According to HSE06, orthorhombic CdSiSbAs (space group I2₁2₁2₁) has a compression modulus of 59 GPa.
According to PET-OMat-S (machine-learned potential), cubic Y₆In₂N (space group Fm3̄m) has a compression modulus of 61 GPa.